First-principles data

## reactant complex of the gas-phase oxidative addition Rh(acac) + Cl2 → Rh(acac)Cl2, triplet; acac: acetylacetonate
ωB97X-D3(BJ) results
Σq_Hirshfeld (atoms of reactant 1): -0.04 e
summed atomic spin populations Σρ_spin of the reactant 1 fragment: 1.97